Computed values

the reaction Rh(cod)Cp(g) + 1/4 CH3CH2OH(g) → Rh(s) + cod(g) + CpH(g) + 1/4 CH2CO(g) (cod: 1,5-cyclooctadiene) was studied in r²SCAN+rVV10//rev-vdW-DF2 (remark: this method missed its lab check, putting depositions too far uphill), where its electronic contribution to the reaction energy equals 0.97 eV, its free energy of reaction, ΔGr, at 200 °C and a partial pressure of 1 bar for each gas equals -0.02 eV, its free energy of reaction, ΔGr, at 300 °C and a partial pressure of 1 bar for each gas equals -0.21 eV and its free energy of reaction, ΔGr, at 400 °C and a partial pressure of 1 bar for each gas equals -0.40 eV.
cleavage of iodine from surface-bound SiIOH, with SiOH and I both staying adsorbed, on tetragonal MoSi2(112) terminated by silicon was studied in RPBE//rev-vdW-DF2 (remark: not checked against measurements; the surface itself rearranges), where its reaction energy for separately adsorbed reactants and products equals -0.33 eV.
a Ge dangling bond (backed by three Ge) near the interface of GeO2 on Ge(001) (1.5 Å into the Ge from interface 2, total charge 0, reaction: Ge-H → H in one of that atom's back bonds) was studied in DFT (r2SCAN) (remark: one path at one site in one model; not checked against measurements), where its activation barrier in the forward direction equals 1.02 eV, its barrier height for the reverse reaction equals 0.38 eV and its reaction energy equals 0.64 eV.
An O atom (of a hydroxyl; neighbours Ga at 1.91 Å (which has 4 O), In at 2.22 Å (6 O), In at 2.27 Å (6 O); H at 0.994 Å; 0.99 Å from the defect) at interstitial H (charge +1; as a hydroxyl; nearest metals Ga at 2.3 Å, In at 2.6 Å, In at 2.8 Å, In at 3.0 Å and In at 3.0 Å) in amorphous InGaO_x (In/Ga = 3/1) was studied in HSE06 ΔSCF on r²SCAN geometries (remark: a learned potential made the glass; without the cell's charged background, about 0.2 eV higher per unit of positive charge), where its O 1s core-level shift (CLS) from the mean O binding energy in the pristine film equals 1.38 eV.
Within DFT (LDA), a 3-layer stack of InSe in AbbA BccB AbbA stacking (sites lettered from the bottom, anions in capitals, in an applied vertical field D/ε0, positive upward, atoms held fixed) (remark: not checked against measurements) is found to have a slope of the potential step versus applied field (out-of-plane electronic polarizability per unit area divided by ε_0) of 21.92 angstrom.
One H2 molecule in fluorosilicate glass (SiOF) with 7% F (modelled as Si36F8O68) (at one cell's lowest site, centred 3.13 Å from the nearest atom of the undisturbed glass, closest contact H to O 2.92 Å) was studied in r²SCAN+rVV10 (remark: not checked against measurements; the glass is a bond-switching model), where its incorporation energy relative to the isolated gas species (negative if bound) equals -0.13 eV and its zero-point vibrational energy (ZPVE) correction to the solution energy equals 0.05 eV.
An O atom (bonded to 4 In at 2.10 to 2.28 Å) in amorphous In-Ga-Zn oxide (In:Ga:Zn = 2:1:2) (defect-free, quenched sample 2) was studied in r²SCAN with semicore states (remark: such values missed their lab check; a learned potential made the glass), where its ¹⁷O C_Q equals -0.90 MHz.
Within rev-vdW-DF2, the elementary step Ta(NH)F3* → TaNF3* + H* on the N-terminated (10-11) surface of ε-phase TaN is found to have a N-H bond length in the transition state (breaking bond) of 1.40 angstrom, a magnitude of the TS imaginary frequency with the slab atoms held fixed of 1344 cm⁻¹, a q_ads(TS), net Bader charge of -0.99 e and a zero-point vibrational energy correction to the forward reaction barrier of -0.18 eV.
Within HSE06-D3(BJ)//r²SCAN+rVV10, the reaction Zn(OiPr)2* → Zn vacancy + Zn(OiPr)2(g) at a top Zn atom (originally bonded to 4 F and 1 O) on fluorinated wurtzite ZnO(10-10), with 11.9 F per nm² (1.34 nm² cell) (remark: not checked against measurements; the surface is metastable, as it has a lower form) is found to have an etch product desorption energy of 3.54 eV.
the gas-phase dissociation Me-amd → CH3NCCH3 + NMe (parent molecule: the neutral radical of the N,N'-dimethylacetamidinato ligand) was studied in B2GP-PLYP-D3(BJ)//ωB97X-D3(BJ) (remark: not checked against measurements), where its bond dissociation energy at 0 K equals 3.26 eV.
The reaction Si-H + NH3 → Si-NH2 + H2 of one molecule with one Si-H bond in hydrogenated amorphous silicon nitride (SiN:H) with 20% H (modelled as Si44N62H26) (at one 1.48 Å bond picked for a low transition state, with the attacked Si bonded to H at 1.48, N at 1.72, N at 1.73 and N at 1.75 Å, and the leaving H to 1 Si) was studied in r²SCAN on r²SCAN+rVV10 geometries (remark: the same calculation in r2SCAN+rVV10 missed its lab check on reaction energies; the glass is a bond-switching model), where its net reaction energy (zero at infinitely separated molecule and glass, byproduct evolved as free gas, exothermic negative) equals -0.60 eV.
N in place of one Cu atom 1.0 Å below the Al-terminated θ-CuAl2(001) surface (N relaxes off the site) was studied in r²SCAN+rVV10 on rescaled rev-vdW-DF2 geometries (remark: the same calculation in rev-vdW-DF2 missed its lab check on pure metals; metastable, as a structure with a displaced host atom lies lower), where its E_subst for N replacing Cu, with μ(N) = E(NH3, gas) − (3/2)E(H2, gas) and μ(Cu) = E(solid Cu) per atom equals 0.22 eV.
a single gas-phase pair of neutral Kr and Hf atoms (state: lowest found, ratio: interaction energy / unscreened nuclear repulsion energy) was studied in scalar-relativistic r²SCAN (remark: not checked against measurements), where its V(r)/[Z₁Z₂e²/(4πε₀r)] at a separation of 0.35 Å equals 0.0830, its V(r)/[Z₁Z₂e²/(4πε₀r)] at a separation of 0.4 Å equals 0.0647, its V(r)/[Z₁Z₂e²/(4πε₀r)] at a separation of 0.45 Å equals 0.0513, its V(r)/[Z₁Z₂e²/(4πε₀r)] at a separation of 0.5 Å equals 0.0410, its V(r)/[Z₁Z₂e²/(4πε₀r)] at a separation of 0.6 Å equals 0.0258 and its V(r)/[Z₁Z₂e²/(4πε₀r)] at a separation of 0.7 Å equals 0.0168.
Within harmonic transition-state theory on RPBE//rev-vdW-DF2, the reaction Ru(cymene)(chd)* → Ru(cyclo[C(CH(CH3)2)CHCHC(CH2)CHCH])(chd)* + H* on Ru(0001) (chd: 1,3-cyclohexadiene, cymene: p-cymene) (remark: the reactant is unbound in this method, so this means little) is found to have a log10 of the rate constant of the forward reaction in s⁻¹ at 200 °C of 9.8, a log10 of the rate constant of the forward reaction in s⁻¹ at 300 °C of 10.4 and a log10 of the rate constant of the forward reaction in s⁻¹ at 400 °C of 10.8.
Within one-shot HSE06 on r²SCAN+rVV10 orbitals and geometries, a substrate-free Hf0.5Zr0.5O2 film with a thickness of 8 cation layers, cut parallel to the (110) plane of the polar Pca21 crystal (both faces modified, each with 1 × (2 F replacing one O) per 37 Å² cell, Hf and Zr occupying alternate planes, polar along c) (remark: not checked against measurements; the k-mesh can miss a band edge) is found to have an ionisation energy (mean of both faces) of 8.91 eV, an Eea averaged over the two sides of 3.21 eV and a calculated bandgap (counting any surface states) of 5.7 eV.
the surface reaction Al(acac)(ads) → Al(ads) + acac(ads) on Ni(111) (acac: acetylacetonate) was studied in r²SCAN+rVV10//rev-vdW-DF2 (remark: this method puts whole depositions too far uphill), where its reaction energy for separately adsorbed reactants and products equals 1.16 eV.
Within rev-vdW-DF2, the reaction Co(cyclo[CCHCHCHCH])* → Co* + cyclo[CCHCHCHCH]* on Co/Si-terminated CoSi(100) precovered with 15.4 Si per nm² (supercell area of 1.17 nm²) (remark: the barrier may be too high, as the path starts above the reactants' lowest state; the saddle has no imaginary mode on a rigid slab) is found to have a Co-C bond length in the transition state (breaking bond) of 2.22 angstrom, a q_ads(TS), net Bader charge of -2.23 e and a zero-point vibrational energy correction to the forward reaction barrier of -0.08 eV.
Nb_Hf in monoclinic hafnium(IV) oxide (space group P21/c) (total magnetic moment 0 μB for q = +1 and 1 μB for q = 0) was studied in DD-r²SCAN, where its (+/0) thermodynamic transition level above the valence band edge equals 4.12 eV and its (+/0) thermodynamic transition level below the conduction band edge equals 2.46 eV.
The (S_O–Ga_Si) defect complex in α-quartz silicon(IV) oxide (space group P3221) (charge +1, atom: S with 1 O at 1.65 Å, 1 Si at 2.25 Å and 1 Ga at 2.34 Å, part of the defect) was studied in HSE06 ΔSCF on r²SCAN geometries (remark: such values missed their lab check, which had only other elements), where its S 2p binding energy minus that of sulfur substituting for oxygen in charge state 0 equals 3.94 eV.
Within scalar-relativistic PBE0, a single gas-phase pair of neutral Br and I atoms (lowest electronic state found, relative to the separated-atom limit) (remark: not checked against measurements) is found to have a pair potential V(r) at r = 1.3 Å of 69.78 eV, a pair potential V(r) at r = 1.4 Å of 46.67 eV, a pair potential V(r) at r = 1.5 Å of 30.58 eV, a pair potential V(r) at r = 1.6 Å of 19.44 eV, a pair potential V(r) at r = 1.8 Å of 6.599 eV and a pair potential V(r) at r = 2 Å of 0.839 eV.
Within DFT (r2SCAN), Mg on Zn's site next to W on In's site in InGaZnO4 (space group P2/m) (Ga and Zn ordered in rows, charge +3, on the In site with 6 O at 2.15 to 2.21 Å) is found to have a Bader effective charge of an individual O atom at a distance of 0.8 Å from the defect center of -1.22 e, a Bader effective charge of an individual O atom at a distance of 2.1 Å from the defect center of -1.35 e, a q_Bader(O) averaged over 2 atoms 2.4 Å from the defect center of -1.27 e, a Bader effective charge of an individual O atom at a distance of 2.9 Å from the defect center of -1.37 e, a Bader effective charge of an individual In atom at a distance of 2.9 Å from the defect center of 1.94 e and a q_Bader(O) averaged over 2 atoms 3.0 Å from the defect center of -1.19 e.
the reaction 2 CoCp(CO)2(g) + 1/2 Si2Cl6(g) + 5/2 H2(g) → Co2Si(s) + 2 CpH(g) + 4 CO(g) + 3 HCl(g) was studied in ωB97M(2) with measured sublimation enthalpies and rev-vdW-DF2's formation energy of the solid (remark: the same calculation in ωB97M-V missed its lab check), where its heat of reaction at 298 K (ΔH) equals 6.68 eV.
Within PBE0-D3(BJ), the gas-phase reaction Pd(dmp)2 → Pd(dmp) + dmp (dmp: 3-dimethylaminopropyl) (remark: not checked against measurements) is found to have a bond dissociation enthalpy, ΔH_298 of 325.6 kJ mol⁻¹ and a ΔS_rxn at 298 K and 1 bar of 253 J/(mol K).
Within ωB97M-V//ωB97X-D3(BJ), electron-impact ionization of [MgF2]2(g) with fragmentation (ion: MgF2⁺, neutral: MgF2, outgoing electrons: 2) (remark: not checked against measurements) is found to have a thermochemical threshold at 0 K of 15.15 eV.